First-principles data

| compound | case | functional | result |
|---|---|---|---|
| gas-phase proton-transfer reaction Sc(OH)Cl$_2$ + H$_2$O → Sc(OH)$_2$Cl + HCl | - | ωB97X-D3(BJ) | r(Sc–O) for the bond formed in the first product 1.85 Å; Sc-O Mayer BO (bond formed, product 1) 0.97; Hirshfeld charge q(Sc) in the first product 0.81 e; H-Cl bond length in the second product (bond formed by the reaction) 1.28 Å; Mayer bond order (MBO) of the newly formed H–Cl bond in the second product 0.99 |
| second transition state of Sc-O bond rupture in ScF$_2$(H$_2$O)-OSc(OH)$_2$(H$_2$O), modelling Sc$_2$O$_3$, by H$_2$O$_2$(aq) keeping its O-O bond | 3 further explicit waters, etchant at 1 mol/L, a path on which the metal first binds the new group; at this point: H transfer | B3LYP-D4/C-PCM | scandium–oxygen separation along the bond to the leaving group 2.103 Å; imaginary frequency magnitude 544 cm^-1 |